Computed values

We ran BLYP on Hf2VCN2 [Cm] and found that its electronic density of states near the Fermi level (within about 0.2 eV) is 0.693 states/eV per atom.

When Zr2Mo3Ir [R-3m] (+1.5% shear strain between [11-20] and [1-100]) is calculated with r²SCAN-L, the electronic density of states near the Fermi level (within about 0.2 eV) is 0.773 states/eV per atom.

We ran vdW-DF-cx on tetragonal YZrZnCd [I4/mmm] and found that its electronic density of states near the Fermi level (within about 0.2 eV) is 0.949 states/eV per atom.

When Pt5Li [P4/mmm] is calculated with PBEsol, the electronic density of states near the Fermi level (within about 0.2 eV) is 1.371 states/eV per atom, the modulus of rigidity (Hill average) is 62.92 GPa, the VRH-averaged elastic modulus E is 164.6 GPa, the second-order elastic constant C11 is 348.9 GPa, the second-order elastic constant C12 is 91.47 GPa and the second-order elastic constant C13 is 113.6 GPa.

When tetragonal Zr2In [I4/mmm] is calculated with r²SCAN+SOC, the electronic density of states near the Fermi level (within about 0.2 eV) is 0.968 states/eV per atom and the avg. Fermi velocity v_F is 3.525 10⁵ m/s.

When tetragonal Pd2HfGe2 [I4/mmm] is calculated with mBEEF, the electronic density of states near the Fermi level (within about 0.2 eV) is 0.441 states/eV per atom.

When cubic RuCuZn2 [Fm-3m] is calculated with r²SCAN+SOC, the electronic density of states near the Fermi level (within about 0.2 eV) is 0.284 states/eV per atom and the avg. Fermi velocity v_F is 6.366 10⁵ m/s.

When tetragonal NiAu3 [P4/mmm] (-4.5% biaxial strain in the (001) plane) is calculated with LDA, the electronic density of states near the Fermi level (within about 0.2 eV) is 0.624 states/eV per atom and the avg. Fermi velocity v_F is 5.166 10⁵ m/s.

We ran r2SCAN on HfMnAu4 [P4/mmm] (at 4 GPa) and found that its electronic density of states near the Fermi level (within about 0.2 eV) is 0.344 states/eV per atom, its spin polarization near the Fermi level is 15.10 % and its highest spin moment of any atom is 4.284 μ_B.

We ran HSE06 on rhombohedral Zn3In2Te2 [R-3m] and found that its electronic density of states near the Fermi level (within about 0.2 eV) is 0.390 states/eV per atom.

We ran rev-vdW-DF2 on ZrTa2Al4 [I4/mmm] (remark: doubtful: the average over energy may be far from the value at the Fermi level itself, and can even change the other way) and found that its electronic density of states near the Fermi level (within about 0.2 eV) is 0.329 states/eV per atom.

When Cr3Si-type Ti3Pt (+4.5% shear strain between [001] and [110]) is calculated with PBEsol, the electronic density of states near the Fermi level (within about 0.2 eV) is 1.193 states/eV per atom, the total energy per atom referenced to zero strain is 5.357 meV/atom and the τ is 2.621 GPa.

We ran LDA (VWN) on Re2S3Te [Pm] and found that its electronic density of states near the Fermi level (within about 0.2 eV) is 0.309 states/eV per atom.

We ran HSE06 on tetragonal LaPtSi [I41md] and found that its electronic density of states near the Fermi level (within about 0.2 eV) is 0.480 states/eV per atom.

We ran BEEF-vdW on cubic Y3InN [Pm-3m] (+1.5% biaxial strain in the (001) plane) and found that its electronic density of states near the Fermi level (within about 0.2 eV) is 0.437 states/eV per atom, its total energy per atom referenced to zero strain is 5.774 meV/atom and its mean in-plane normal stress in the tension-positive convention is 2.680 GPa.

When tetragonal Ca2NbO4 [I4/mmm] is calculated with SCAN+rVV10, the electronic density of states near the Fermi level (within about 0.2 eV) is 0.392 states/eV per atom.